Compound & Space group & Theory & Remark & Calculated band gap in the presence of spin-orbit coupling [eV] \\
\hline
MoPd12Au3 & P4/mmm & r2SCAN & - & 0.00 \\
PtZn₂In & P6₃/mmc & r2SCAN & - & 0.00 \\
Li₂PtH₂ & Immm & HSE06 & - & 0.00 \\
La₂CuNpS₅ & Cmc2₁ & r2SCAN & - & 0.00 \\
Ca₃Au₂Sn₃ & Cmcm & r2SCAN & - & 0.00 \\
TaW₂Cr & F4̄3m & r2SCAN & - & 0.00 \\
Ca₂Pt₆SnB & R3̄m & r2SCAN & - & 0.00 \\
Fe₃RuPt₁₂ & P4/mmm & r2SCAN & - & 0.00 \\
Ba₃Rh₂Bi₄ & C2/m & HSE06 & - & 0.00 \\
K₂Mg₅Sn₃ & I4/mmm & HSE06 & - & 0.00 \\
PdPt₆Cu & Fm3̄m & r2SCAN & - & 0.00 \\
Sr₂Sn₂Bi & P4/mbm & HSE06 & - & 0.00 \\
ScAu₂Zn₄ & P4₂/mnm & r2SCAN & - & 0.00 \\
Rb4Ac3PuO8 & R-3m & r2SCAN & - & 0.60 \\
CaLa₂SnN & P4/mmm & r²SCAN+rVV10 & - & 0.00 \\
Pr3Pt3Sb4 & I-43d & r2SCAN & 4f levels left out & 0.00 \\
WAlP & I4mm & r2SCAN & - & 0.00 \\
Pt₃Bi₄Te₂ & P31m & HSE06 & - & 0.00 \\
Y₈GaGe₃Te₄ & R3̄m & r²SCAN+rVV10 & - & 0.00 \\
LaNiPdSnAs & P4/nmm & HSE06 & - & 0.00 \\
Y₄Ir₃Ge & Pmm2 & r2SCAN & - & 0.00 \\
Sr₂Ag₄Sb₃As & P4̄m2 & r²SCAN+rVV10 & - & 0.00 \\
Ba3Au2Sn7 & Cmmm & r2SCAN & - & 0.00 \\
Y₂Ir₃AlSi₄ & P4̄m2 & r2SCAN & - & 0.00 \\
Ca₃Au₃Zn₂ & Cmcm & r2SCAN & - & 0.00 \\
Ca₂Co₂RhIr₂B₄ & Fmmm & r2SCAN & - & 0.00 \\
LaIr6Ge4 & P-6m2 & r2SCAN & - & 0.00 \\
SrLaAu2Ge2 & Imm2 & r2SCAN & - & 0.00 \\
V2Rh5Pt & Amm2 & r2SCAN & - & 0.00 \\
La₄Ir₂Br & R3̄m & r²SCAN+rVV10 & - & 0.00 \\
La₂SnTe & R3̄m & HSE06 & - & 0.00 \\
Ag₂MnSbS₄ & Pmn2₁ & r2SCAN & - & 0.00 \\